We ran r2SCAN+U on orthorhombic FeH₂MnO₄ (Fdd2, #43) and found that its max. AM spin splitting is 0.48 eV, its average AM spin splitting is 0.130 eV and its energy by which the lowest altermagnetic ordering is favored over its best non-AM competitor is 2.8 meV per magnetic atom. We ran r2SCAN meta-GGA on CuFeS2 (Fmm2) and found that its max. AM spin splitting is 0.37 eV, its average AM spin splitting is 0.076 eV and its energy by which the lowest altermagnetic ordering is favored over its best non-AM competitor is 21.8 meV per magnetic atom. We ran r2SCAN meta-GGA on Sr2TbRuO6 (P21/c) and found that its max. AM spin splitting is 0.12 eV, its average AM spin splitting is 0.015 eV and its energy by which the lowest altermagnetic ordering is favored over its best non-AM competitor is 0.4 meV per magnetic atom. When orthorhombic IO₆RbRu (Imma, #74) is calculated with r2SCAN meta-GGA, the max. AM spin splitting is 0.26 eV, the average AM spin splitting is 0.038 eV and the energy by which the lowest altermagnetic ordering is favored over its best non-AM competitor is 2.8 meV per magnetic atom.